r2SCAN meta-GGA gives MnNi3Zn4 [Immm] a resistivity times mean free path along worst axis of 23.3 ×10⁻¹⁶ Ω m² and a spin polarisation of current of 29 %.
r2SCAN meta-GGA predicts that InNbF6 [Fm-3m] has an elastic constant (C11) of 29.5 GPa, an elastic constant (C12) of 6.3 GPa and an elastic constant (C44) of 0.2 GPa.
r2SCAN meta-GGA predicts that SrPd [Pnma] has a shear modulus of 20.3 GPa, a Young's modulus of 52.6 GPa, a Poisson ratio of 0.30, a density of 5.93 g/cm³, a hydrostatic bulk modulus of 43.4 GPa and a universal anisotropy index of 0.35.
r2SCAN meta-GGA gives Y3Zn2In3 [Cmcm] a plasma frequency of 2.55 eV, a rms Fermi velocity of 3.84 ×10⁵ m/s, a resistivity times mean free path of 30.7 ×10⁻¹⁶ Ω m², a lowest plasma frequency of 2.06 eV, a highest plasma frequency of 3.00 eV and a resistivity times mean free path along best axis of 22.8 ×10⁻¹⁶ Ω m².
r2SCAN meta-GGA predicts that aluminium phosphite (Al2(HPO3)3) [P63/m] has an electrons per atom (filled shells, O 2p) of 5.1 and a band centre from the valence band top (filled shells, O 2p) of -2.59 eV.
r2SCAN meta-GGA gives CaAu5Zn [I-4m2] a field gradient Vzz (Ca) of 0.22 ×10²¹ V/m², a field gradient's asymmetry (Ca) of 0.00, a quadrupole coupling size (Ca) of 0.218 MHz, a highest NQR line (Ca) of 0.047 MHz, a field gradient Vzz (Zn) of -4.14 ×10²¹ V/m² and a field gradient's asymmetry (Zn) of 0.00.
r2SCAN meta-GGA gives K3Sr2BiO6 [C2/m] an electrons per atom (filled shells, O 2p) of 5.2 and a band centre from the valence band top (filled shells, O 2p) of -0.88 eV.
r2SCAN meta-GGA gives TaNb2In [P4/mmm] a theoretical band gap with spin-orbit coupling of 0.00 eV.